Relaxed structures from a DFT study of Mg on In's site at the In core of the 90° Shockley partial in InP (F-43m)

They can include metastable forms and reference structures, such as a clean host or a free molecule. Learned potentials proposed many of the starting structures, and made any amorphous part.

The defect in the dipole's cell (In287MgP288, charge -1), relaxed in r2SCAN:
576
Lattice="20.4103 -20.5032 0.021 22.9027 20.5032 -0.0398 0 0 16.707" pbc="T T T"
P 11.418 -10.659 0.024
P 21.137 -7.26 0.002
P 28.302 -7.267 0.001
In 8.958 -6.351 0.024
In 23.545 -6.398 -0.001
In 30.7 -6.435 0.023
P 30.782 -3.867 0.01
P 37.689 -3.931 -0.004
P 8.858 -3.799 0.022
P 16.484 -3.831 0
P 23.696 -3.836 -0.004
In 3.958 -2.979 0.003
In 18.924 -2.985 -0.003
In 1.109 0.427 0
In 8.198 0.387 0.039
P 36.878 2.94 -0.009
P 22.076 2.99 -0.013
In 17.375 3.896 -0.006
In 24.49 3.867 -0.014
P 17.443 6.442 0.003
P 24.602 6.422 -0.007
P 31.885 6.366 0.038
In 19.832 7.28 -0.006
In 27.022 7.271 -0.001
In 34.309 7.264 -0.007
P 12.646 9.788 -0.016
P 19.841 9.833 0.002
P 27.055 9.831 -0.007
In 15.039 10.621 0.03
In 22.236 10.694 -0.011
In 29.476 10.695 0.009
P 22.18 13.252 -0.017
P 29.443 13.255 -0.014
In 17.389 14.023 -0.006
In 24.586 14.107 -0.023
In 19.635 17.495 -0.035
P 3.53 -0.44 0.064
In 31.869 3.788 0.113
P 15.004 13.171 0.087
In 14.531 0.586 0.2
In 33.184 -3.09 0.287
P 33.932 -0.617 0.899
In 12.058 0.584 1.516
P 36.005 -0.629 1.739
In 12.674 -6.242 2.022
P 12.732 -3.688 1.966
P 30.058 -0.496 2.007
In 25.389 0.446 1.991
In 40.844 0.45 2.037
P 11.428 3.045 2.007
In 6.761 3.886 2.032
In 13.791 3.939 2.045
In 9.065 7.275 2.028
In 23.22 17.512 2.046
P 22.836 20.059 2.044
P 17.622 -17.504 2.087
In 20.035 -16.646 2.092
P 19.912 -14.093 2.091
P 27.082 -14.066 2.064
In 15.031 -13.255 2.097
In 22.32 -13.241 2.089
P 15.035 -10.679 2.094
P 22.285 -10.684 2.086
P 29.446 -10.683 2.075
In 31.856 -9.905 2.087
In 17.461 -9.813 2.093
In 24.684 -9.823 2.087
In 10.218 -9.74 2.116
P 31.842 -7.364 2.093
P 24.72 -7.266 2.085
P 10.234 -7.162 2.11
P 17.514 -7.249 2.1
In 19.938 -6.399 2.091
In 27.119 -6.423 2.084
P 27.229 -3.863 2.076
P 5.204 -3.817 2.1
P 20.098 -3.839 2.098
In 36.511 -3.144 2.099
In 22.519 -2.967 2.079
In 29.624 -3.038 2.095
In 15.228 -2.924 2.056
P 15.909 -0.44 2.116
P 22.951 -0.426 2.057
In 4.791 0.424 2.129
In 18.273 0.42 2.103
P 4.392 2.973 2.068
P 18.511 2.981 2.08
P 25.712 2.994 2.062
In 35.546 3.73 2.079
In 28.165 3.829 2.072
In 20.9 3.852 2.081
P 35.508 6.325 2.068
P 21.007 6.41 2.084
P 28.246 6.395 2.081
P 13.841 6.476 2.078
In 30.679 7.25 2.131
In 16.245 7.26 2.091
In 23.405 7.28 2.083
P 16.245 9.808 2.114
P 23.436 9.839 2.081
P 30.709 9.827 2.096
In 18.634 10.661 2.092
In 25.846 10.7 2.08
P 18.582 13.214 2.092
P 25.806 13.259 2.069
In 20.968 14.087 2.074
In 28.225 14.129 2.078
P 20.831 16.643 2.055
In 34.223 -6.545 2.222
In 7.638 -2.937 2.166
P 7.235 -0.388 2.252
P 33.036 2.889 2.251
P 34.164 -4.005 2.408
In 32.359 0.421 2.653
P 12.379 -0.472 3.849
In 28.834 0.431 4.038
In 37.076 0.432 3.992
P 13.852 -7.167 4.149
Mg 11.598 -2.881 4.092
P 26.451 -0.438 4.129
P 39.555 -0.436 4.052
In 1.135 0.433 4.148
P 14.938 2.991 4.118
P 36.847 2.975 4.149
P 7.88 3.093 4.139
In 39.288 3.844 4.128
In 10.271 3.93 4.106
P 10.255 6.477 4.118
P 24.428 16.65 4.14
In 19.632 17.527 4.131
P 21.226 -17.519 4.178
In 23.631 -16.664 4.18
P 16.276 -14.1 4.178
P 23.506 -14.108 4.177
In 25.903 -13.256 4.169
In 18.697 -13.241 4.177
P 11.422 -10.669 4.194
P 18.675 -10.682 4.176
P 25.853 -10.702 4.172
In 28.249 -9.876 4.168
In 21.089 -9.828 4.174
In 13.833 -9.742 4.17
P 21.139 -7.27 4.173
P 28.247 -7.332 4.174
In 30.659 -6.596 4.187
In 23.542 -6.402 4.17
In 16.298 -6.347 4.18
In 9.011 -6.209 4.194
P 30.642 -4.071 4.167
P 37.698 -3.904 4.202
P 16.417 -3.787 4.186
P 23.688 -3.845 4.166
P 9.04 -3.633 4.204
In 3.933 -2.993 4.183
In 18.879 -2.964 4.175
In 26.091 -2.985 4.161
P 3.535 -0.448 4.172
P 19.365 -0.434 4.232
In 14.707 0.421 4.187
In 21.79 0.434 4.176
P 22.09 2.986 4.164
P 29.36 2.95 4.183
In 17.321 3.836 4.161
In 24.504 3.856 4.154
P 17.414 6.396 4.179
P 24.616 6.418 4.164
P 31.882 6.358 4.243
In 12.652 7.283 4.166
In 19.806 7.251 4.172
In 27.034 7.281 4.166
In 34.311 7.251 4.163
P 12.639 9.825 4.173
P 19.829 9.808 4.176
P 27.076 9.847 4.164
In 15.048 10.609 4.21
In 22.223 10.679 4.169
In 29.498 10.734 4.174
P 22.171 13.236 4.162
P 29.498 13.305 4.158
In 17.391 14.042 4.187
In 24.574 14.095 4.156
In 31.852 3.781 4.332
P 15.024 13.151 4.265
In 8.386 0.568 4.376
In 32.928 -3.126 4.489
P 32.257 -0.636 5.128
In 10.901 0.56 5.609
P 30.178 -0.631 5.949
P 36.119 -0.501 6.138
In 40.815 0.434 6.142
P 12.726 -3.697 6.233
In 29.583 -3.125 6.239
In 7.601 -2.947 6.237
In 25.361 0.461 6.246
P 11.433 3.026 6.169
In 20.89 3.837 6.249
In 13.818 3.854 6.217
In 28.131 3.859 6.244
P 13.834 6.415 6.237
In 9.066 7.271 6.219
P 25.796 13.241 6.243
In 20.969 14.094 6.247
In 28.213 14.105 6.238
P 20.827 16.654 6.223
In 23.217 17.524 6.225
P 22.844 20.074 6.19
P 17.598 -17.516 6.259
In 20.019 -16.66 6.264
P 19.901 -14.102 6.267
P 27.082 -14.071 6.271
In 22.312 -13.251 6.266
In 15.072 -13.212 6.266
P 22.276 -10.692 6.265
P 29.448 -10.683 6.259
P 15.051 -10.649 6.253
In 31.852 -9.882 6.287
In 17.477 -9.803 6.261
In 24.675 -9.831 6.258
In 10.22 -9.745 6.279
P 24.706 -7.276 6.262
P 31.842 -7.34 6.3
P 10.235 -7.167 6.271
P 17.526 -7.247 6.252
In 27.107 -6.451 6.264
In 19.948 -6.399 6.259
In 12.676 -6.252 6.269
P 27.192 -3.896 6.261
P 5.179 -3.847 6.269
P 20.103 -3.844 6.25
In 22.524 -2.976 6.255
In 36.503 -3.049 6.275
In 15.202 -2.917 6.301
P 6.998 -0.446 6.305
P 22.958 -0.438 6.261
In 4.637 0.419 6.291
In 18.114 0.425 6.305
P 4.383 2.979 6.254
P 18.489 2.974 6.254
P 25.694 3.005 6.254
In 6.761 3.879 6.251
In 35.637 3.852 6.279
P 21.001 6.399 6.257
P 28.235 6.418 6.262
P 35.557 6.411 6.253
In 16.229 7.242 6.269
In 23.403 7.266 6.251
In 30.666 7.276 6.307
P 16.241 9.793 6.297
P 23.432 9.826 6.255
P 30.704 9.845 6.269
In 18.633 10.646 6.265
In 25.843 10.683 6.251
P 18.591 13.199 6.265
In 34.234 -6.533 6.368
P 15.663 -0.377 6.407
P 33.218 2.944 6.432
P 34.188 -3.988 6.487
In 33.842 0.469 6.824
P 10.585 -0.441 8.005
In 11.295 -2.917 8.226
In 29.131 0.438 8.192
In 37.358 0.407 8.17
In 25.895 -13.207 8.343
P 25.871 -10.655 8.348
In 28.275 -9.824 8.345
P 13.894 -7.228 8.324
In 16.33 -6.384 8.348
P 16.485 -3.833 8.337
P 23.696 -3.837 8.347
In 18.925 -2.986 8.348
In 26.101 -2.96 8.342
P 19.368 -0.452 8.343
P 39.742 -0.452 8.277
P 26.647 -0.432 8.26
In 21.768 0.44 8.329
P 36.877 2.939 8.345
P 7.933 2.973 8.318
P 22.076 2.989 8.342
P 29.394 2.979 8.312
P 15.001 3.106 8.331
In 10.295 3.882 8.266
In 17.376 3.896 8.344
In 24.49 3.866 8.34
In 39.292 3.858 8.322
P 10.253 6.434 8.298
P 24.602 6.421 8.347
In 12.653 7.243 8.324
In 19.832 7.28 8.348
In 34.308 7.263 8.346
P 12.646 9.788 8.339
P 27.055 9.83 8.347
In 22.236 10.694 8.343
P 22.18 13.251 8.337
P 29.442 13.254 8.337
In 17.389 14.023 8.349
In 24.586 14.107 8.331
P 24.445 16.663 8.315
In 19.635 17.494 8.32
P 21.217 -17.521 8.354
In 23.618 -16.662 8.357
P 16.279 -14.088 8.359
P 23.51 -14.101 8.354
In 18.701 -13.233 8.358
P 11.418 -10.661 8.373
P 18.674 -10.673 8.355
In 13.845 -9.79 8.351
In 21.089 -9.82 8.353
P 21.136 -7.26 8.353
P 28.301 -7.267 8.354
In 8.958 -6.353 8.36
In 23.544 -6.398 8.352
In 30.7 -6.434 8.376
P 30.781 -3.866 8.363
P 37.689 -3.931 8.351
P 8.855 -3.802 8.358
In 3.957 -2.978 8.362
P 3.533 -0.439 8.414
In 1.111 0.427 8.351
In 8.199 0.392 8.372
P 17.442 6.442 8.356
P 31.885 6.365 8.392
In 27.022 7.271 8.353
P 19.841 9.832 8.356
In 15.039 10.621 8.384
In 29.475 10.694 8.358
P 15.004 13.172 8.441
In 14.551 0.588 8.537
In 31.868 3.788 8.467
In 33.182 -3.087 8.642
P 33.93 -0.616 9.256
In 12.057 0.584 9.802
P 36.003 -0.628 10.096
P 12.753 -3.714 10.284
In 25.39 0.447 10.344
P 17.623 -17.505 10.439
In 20.037 -16.646 10.445
P 19.912 -14.093 10.443
P 27.082 -14.066 10.417
In 22.32 -13.241 10.441
P 15.037 -10.684 10.446
P 22.285 -10.684 10.439
P 29.446 -10.684 10.428
In 31.856 -9.904 10.44
In 17.464 -9.818 10.446
In 24.684 -9.823 10.44
P 31.842 -7.364 10.446
P 17.518 -7.253 10.45
P 24.72 -7.267 10.438
In 19.943 -6.402 10.444
In 27.118 -6.423 10.437
In 12.679 -6.288 10.38
P 27.228 -3.863 10.429
P 20.102 -3.841 10.448
In 22.524 -2.967 10.432
In 29.622 -3.039 10.448
In 15.279 -2.933 10.407
P 30.053 -0.497 10.361
P 22.952 -0.427 10.41
In 40.848 0.45 10.389
P 4.392 2.974 10.421
P 11.426 3.032 10.359
P 18.508 2.98 10.434
P 25.713 2.994 10.416
In 35.546 3.728 10.432
In 28.165 3.829 10.426
In 6.759 3.888 10.38
In 13.787 3.934 10.397
In 20.898 3.851 10.435
P 35.508 6.324 10.421
P 21.007 6.41 10.438
P 28.246 6.396 10.435
P 13.839 6.472 10.433
In 9.065 7.274 10.379
In 16.243 7.257 10.445
In 23.405 7.281 10.437
P 23.438 9.841 10.434
P 30.708 9.828 10.448
In 18.634 10.659 10.446
In 25.849 10.703 10.434
P 18.583 13.213 10.446
P 25.812 13.263 10.423
In 20.969 14.086 10.428
In 28.232 14.133 10.427
P 20.832 16.642 10.41
In 23.221 17.512 10.403
P 22.839 20.059 10.396
In 15.032 -13.26 10.45
In 10.219 -9.75 10.467
P 10.234 -7.168 10.453
P 5.223 -3.811 10.458
In 36.512 -3.142 10.454
In 7.656 -2.915 10.484
P 15.906 -0.443 10.468
In 4.792 0.426 10.479
In 18.277 0.421 10.458
In 30.679 7.249 10.485
P 16.244 9.805 10.468
In 34.223 -6.544 10.575
P 7.245 -0.375 10.598
P 33.035 2.888 10.604
P 34.164 -4.004 10.762
In 32.354 0.42 11.005
P 12.316 -0.414 12.203
In 37.086 0.431 12.343
In 11.653 -2.884 12.441
P 39.563 -0.436 12.407
In 28.834 0.431 12.393
P 21.228 -17.518 12.532
In 23.632 -16.663 12.534
P 16.277 -14.103 12.532
P 23.506 -14.108 12.53
In 25.903 -13.256 12.523
In 18.698 -13.243 12.53
P 11.422 -10.672 12.548
P 18.677 -10.684 12.529
P 25.853 -10.702 12.526
In 28.249 -9.875 12.52
In 13.837 -9.759 12.525
In 21.091 -9.83 12.528
P 21.141 -7.271 12.527
P 28.247 -7.332 12.527
P 13.863 -7.179 12.504
In 30.659 -6.595 12.541
In 16.312 -6.359 12.535
In 23.544 -6.403 12.524
In 9.037 -6.229 12.547
P 30.641 -4.07 12.52
P 16.435 -3.798 12.542
P 23.69 -3.846 12.519
In 3.943 -2.989 12.537
In 18.899 -2.965 12.53
In 26.092 -2.985 12.515
P 3.54 -0.446 12.524
P 26.451 -0.438 12.483
In 1.137 0.433 12.501
In 14.714 0.394 12.544
In 21.793 0.435 12.529
P 14.923 2.97 12.472
P 22.09 2.988 12.517
P 29.36 2.951 12.537
P 36.85 2.974 12.501
P 7.876 3.099 12.492
In 17.31 3.825 12.515
In 39.291 3.842 12.482
In 10.268 3.929 12.457
In 24.506 3.858 12.508
P 17.408 6.387 12.532
P 24.619 6.421 12.517
P 10.255 6.476 12.47
In 19.802 7.247 12.525
In 34.312 7.247 12.516
In 12.652 7.282 12.52
In 27.037 7.286 12.519
P 12.639 9.824 12.526
P 19.828 9.804 12.529
P 27.082 9.854 12.517
In 22.223 10.678 12.523
In 29.505 10.742 12.528
P 22.174 13.236 12.515
P 29.511 13.321 12.511
In 17.391 14.041 12.54
In 24.577 14.096 12.509
P 24.437 16.651 12.493
In 19.634 17.527 12.485
P 37.7 -3.905 12.555
P 9.067 -3.626 12.551
P 19.366 -0.433 12.587
P 31.882 6.358 12.597
In 15.048 10.609 12.564
P 15.024 13.15 12.617
In 8.369 0.579 12.734
In 31.852 3.78 12.686
In 32.927 -3.126 12.842
P 32.256 -0.636 13.481
In 10.851 0.579 14.021
P 30.179 -0.631 14.304
P 36.122 -0.5 14.487
In 40.819 0.435 14.498
P 11.431 3.037 14.524
P 22.847 20.074 14.543
P 17.6 -17.516 14.613
In 20.021 -16.66 14.618
P 19.902 -14.102 14.622
P 27.081 -14.072 14.625
In 22.312 -13.251 14.62
In 15.074 -13.215 14.62
P 15.054 -10.652 14.609
P 22.277 -10.692 14.62
P 29.447 -10.683 14.612
In 31.851 -9.882 14.64
In 10.221 -9.753 14.636
In 17.479 -9.807 14.617
In 24.676 -9.832 14.612
P 24.707 -7.276 14.616
P 10.234 -7.171 14.634
P 17.53 -7.249 14.611
In 27.108 -6.451 14.618
In 19.952 -6.4 14.614
In 12.678 -6.289 14.62
P 27.192 -3.896 14.616
P 5.203 -3.841 14.616
P 20.109 -3.846 14.608
P 12.741 -3.709 14.62
In 29.584 -3.125 14.594
In 22.529 -2.976 14.61
In 36.504 -3.049 14.626
In 7.623 -2.923 14.625
P 22.96 -0.437 14.614
In 4.629 0.42 14.65
In 25.362 0.462 14.6
P 4.383 2.98 14.609
P 18.486 2.975 14.608
P 25.694 3.006 14.607
In 20.889 3.838 14.602
In 6.761 3.878 14.611
In 13.821 3.851 14.576
In 28.132 3.86 14.598
In 35.639 3.852 14.631
P 13.834 6.411 14.59
P 21.001 6.4 14.611
P 28.236 6.419 14.616
P 35.558 6.41 14.607
In 16.228 7.24 14.623
In 9.065 7.271 14.571
In 23.403 7.268 14.604
P 16.24 9.792 14.649
P 23.434 9.828 14.608
P 30.704 9.847 14.624
In 18.632 10.645 14.618
In 25.846 10.687 14.605
P 18.591 13.198 14.618
P 25.803 13.246 14.595
In 20.97 14.094 14.6
In 28.22 14.11 14.595
P 20.829 16.654 14.576
In 23.219 17.524 14.577
P 31.842 -7.34 14.653
In 34.234 -6.534 14.72
In 15.247 -2.915 14.658
P 6.996 -0.435 14.668
In 18.116 0.427 14.661
In 30.666 7.276 14.66
P 34.19 -3.989 14.838
P 15.658 -0.375 14.77
P 33.221 2.944 14.785
In 33.845 0.468 15.174
P 10.593 -0.436 16.399
In 29.132 0.438 16.548
In 37.359 0.408 16.519
In 11.302 -2.911 16.649
P 39.742 -0.452 16.63
P 26.648 -0.431 16.614
In 10.293 3.888 16.626
P 21.217 -17.521 16.709
In 23.618 -16.662 16.714
P 16.28 -14.087 16.714
P 23.51 -14.101 16.708
In 18.702 -13.233 16.713
In 25.896 -13.207 16.698
P 18.674 -10.673 16.711
P 25.872 -10.655 16.702
In 13.845 -9.787 16.705
In 21.089 -9.82 16.708
In 28.276 -9.824 16.698
P 13.893 -7.225 16.685
In 16.329 -6.382 16.704
In 26.101 -2.959 16.697
P 19.37 -0.451 16.696
In 21.769 0.44 16.681
P 7.934 2.971 16.676
P 29.395 2.979 16.665
P 15.003 3.102 16.686
In 39.293 3.859 16.676
P 10.252 6.439 16.651
In 12.654 7.243 16.677
P 24.446 16.662 16.664
